First-principles data

Compound; System; Functional; Remark; Computed mean energy of the Tl s level in the gap (above the valence band edge) [eV]; Computed bottom of the Tl s level in the gap (above the valence band edge) [eV]; Computed top of the Tl s level in the gap (above the valence band edge) [eV]; Filling of the Tl s level in the gap [%]; Share on Tl of the Tl s level in the gap [%]
heavily thallium-doped AlN (P63mc, 2.78% of the aluminum replaced, 1.3×10²¹ dopant atoms/cm³); periodic charge-neutral doping, pristine r2SCAN lattice constants, SOC not included; TASK on r2SCAN geometries; not checked against measurements; 4.80; 4.56; 4.91; 0.0; 41